First-principles data

| Crystal | Symmetry | System | Theory | Result |
|---|---|---|---|---|
| BaPbF6 | R-3 | F vacancy | r²SCAN with HSE06 band edges | number of unpaired electrons per defect of charge +1 0.00; number of unpaired electrons per defect of charge 0 1; number of unpaired electrons per defect of charge -1 0.00 |
| K2AgAs3Se6 | P2_1/c, no. 14 | point defect Ag_As, on the 4e position, fractional coordinates 0.28, 0.09, 0.66 | r²SCAN+rVV10 with HSE06 band edges | number of unpaired electrons per defect of charge +1 1; number of unpaired electrons per defect of charge 0 0.00; number of unpaired electrons per defect of charge -1 1; number of unpaired electrons per defect of charge -2 0.00 |